Computed values

Crystal	Space group	Theory	Excess of the least direct gap over the band gap by DD-r2SCANH [eV]
hexagonal NaCuS	P6₃/mmc, #194	DD-r2SCANH with spin-orbit coupling	0.00
Rb2KScF6	P21/c	DD-r2SCANH with spin-orbit coupling	0.02
tetragonal Tl₂ZnSiSe₄	I4̄2m, #121	DD-r2SCANH with spin-orbit coupling	0.05
tetragonal BaAl₂Te₄	I422, #97	DD-r2SCANH with spin-orbit coupling	0.43
rhombohedral RbClO₃	R3m, #160	DD-r2SCANH with spin-orbit coupling	0.00
B8 BaO	-	DD-r2SCANH with spin-orbit coupling	0.00
monoclinic LiAuF₄	P2₁/c, #14	DD-r2SCANH with spin-orbit coupling	0.17
tetragonal Ba₂TaO₃N	I4mm, #107	DD-r2SCANH with spin-orbit coupling	0.67
trigonal Lu₂YO₃F₃	P3̄m1, #164	DD-r2SCANH with spin-orbit coupling	0.00
orthorhombic RbInH₂	Cmcm, #63	DD-r2SCANH with spin-orbit coupling	0.03
Rb2Cd2O3	P21/c	DD-r2SCANH with spin-orbit coupling	0.00
cubic RbHgNbF₆	F4̄3m, #216	DD-r2SCANH with spin-orbit coupling	0.06
Cs₂AgBiCl₆ double perovskite	-	DD-r2SCANH with spin-orbit coupling	0.50
orthorhombic Pb₂IF₃	Cmcm, #63	DD-r2SCANH with spin-orbit coupling	0.09
rhombohedral KPO₃	R3m, #160	DD-r2SCANH	0.10
antifluorite Na₂Te	-	DD-r2SCANH with spin-orbit coupling	0.00
monoclinic Na₂ThS₃	C2/m, #12	DD-r2SCANH with spin-orbit coupling	0.05
tetragonal K₂SrP₄O₁₂	I4̄, #82	DD-r2SCANH with spin-orbit coupling	0.07
triclinic KBiP₂O₇	P1, #1	DD-r2SCANH with spin-orbit coupling	0.23
orthorhombic CsKPt₃Se₄	Fmm2, #42	DD-r2SCANH with spin-orbit coupling	0.18
monoclinic CsNaCdO₂	C2/c, #15	DD-r2SCANH with spin-orbit coupling	0.00
Lu3YAl4O12	Pm	DD-r2SCANH with spin-orbit coupling	0.05
vacancy-ordered double perovskite Rb₂PtBr₆	-	DD-r2SCANH with spin-orbit coupling	0.11
tetragonal FrBaCl₃	I4/mcm, #140	DD-r2SCANH with spin-orbit coupling	0.01